DFT results

AsCoZr (P4/nmm) by LDA -> density of electronic states g(E) within roughly 0.2 eV on either side of the Fermi level 0.885 states/eV per atom
rock-salt GeC (Fm-3m) by optB88-vdW -> density of electronic states g(E) within roughly 0.2 eV on either side of the Fermi level 0.433 states/eV per atom, mean Fermi speed 6.924 10⁵ m/s
CsCl-type CoGa by r2SCAN -> density of electronic states g(E) within roughly 0.2 eV on either side of the Fermi level 0.621 states/eV per atom, mean Fermi speed 2.642 10⁵ m/s
CoCuFeNi (Pmm2), (001)-plane biaxial strain: +1.5% by PBEsol -> density of electronic states g(E) within roughly 0.2 eV on either side of the Fermi level 0.799 states/eV per atom, spin polarization around the Fermi energy -56.48 %, largest atomic spin magnetic moment 2.556 μ_B, strain energy E$_s$ 5.466 meV/atom, mean in-plane normal stress in the tension-positive convention 5.447 GPa
Al$_5$Co$_2$Ni$_2$Pt (R3m) by HSEsol -> density of electronic states g(E) within roughly 0.2 eV on either side of the Fermi level 0.150 states/eV per atom
YNiCu (Pmma), +2% biaxial strain in the (100) plane, other dimensions held by LDA -> density of electronic states g(E) within roughly 0.2 eV on either side of the Fermi level 0.626 states/eV per atom, strain energy E$_s$ 8.776 meV/atom, mean in-plane normal stress in the tension-positive convention 4.063 GPa
Mo$_2$Si$_4$TaTi (Pmm2), (100)-plane biaxial strain: -2.4% by LDA (remark: doubtful) -> density of electronic states g(E) within roughly 0.2 eV on either side of the Fermi level 0.476 states/eV per atom
GeHf$_3$Nb$_3$Si$_2$ (P-62m) by optB86b-vdW -> density of electronic states g(E) within roughly 0.2 eV on either side of the Fermi level 0.508 states/eV per atom
Mn$_6$PdPt (Fm-3m) by AM05 -> density of electronic states g(E) within roughly 0.2 eV on either side of the Fermi level 1.372 states/eV per atom, spin polarization around the Fermi energy 11.76 %, largest atomic spin magnetic moment 0.378 μ_B
CoCuFe$_3$Pd (P3m1) by MS-PBEl -> density of electronic states g(E) within roughly 0.2 eV on either side of the Fermi level 0.711 states/eV per atom, spin polarization around the Fermi energy -60.94 %, largest atomic spin magnetic moment 2.782 μ_B
Y3PtZn2 (P-3m1) by HSE06 -> density of electronic states g(E) within roughly 0.2 eV on either side of the Fermi level 0.468 states/eV per atom
AuHf$_2$SbTi$_4$ (Pm) by r2SCAN -> density of electronic states g(E) within roughly 0.2 eV on either side of the Fermi level 0.715 states/eV per atom
Cu$_4$GaInMnZn (P4/mmm) by PBEsol+SOC -> density of electronic states g(E) within roughly 0.2 eV on either side of the Fermi level 0.365 states/eV per atom, largest atomic spin magnetic moment 3.280 μ_B, largest absolute orbital contribution to an atom's magnetic moment 0.004 μ_B
FePt$_3$ (R-3m), constrained to the MoPt$_3$ lattice by r2SCAN -> density of electronic states g(E) within roughly 0.2 eV on either side of the Fermi level 0.843 states/eV per atom, mean Fermi speed 4.862 10⁵ m/s, spin polarization around the Fermi energy -23.90 %, isotropic shear modulus μ (Hill approximation) 61.29 GPa, E$_{Hill}$ 166.1 GPa, c$_{11}$ 323.5 GPa
AlC$_2$N$_2$V$_3$ (P-6m2) by r2SCAN -> density of electronic states g(E) within roughly 0.2 eV on either side of the Fermi level 0.354 states/eV per atom, spin polarization around the Fermi energy 25.60 %, largest atomic spin magnetic moment 0.744 μ_B
Cu2Ge3 (P63/mmc) by HSE06 -> density of electronic states g(E) within roughly 0.2 eV on either side of the Fermi level 0.317 states/eV per atom